monoclinic NaMnInCl4 (P21/m) was studied in r²SCAN+U+rVV10 shifted to the HSE06 gap, where its onset of direct absorption at 1 per μm equals 4.49 eV, its calculated onset above band gap equals 0.27 eV, its onset of direct absorption at 10 per μm equals 4.57 eV, its direct absorption at 589 nm equals 0.00 per μm and its efficiency of an ideal solar cell 0.5 μm thick by direct absorption equals 0.0 %.
Within r²SCAN+rVV10, monoclinic Na2CO3·10H2O (Cc) is found to have an electrons per atom (filled shells, H 1s) of 0.4, a band centre from the valence band top (filled shells, H 1s) of -6.77 eV, an electrons per atom (filled shells, C 2p) of 1.4, a band centre from the valence band top (filled shells, C 2p) of -5.69 eV, an electrons per atom (filled shells, O 2p) of 5.0 and a band centre from the valence band top (filled shells, O 2p) of -3.43 eV.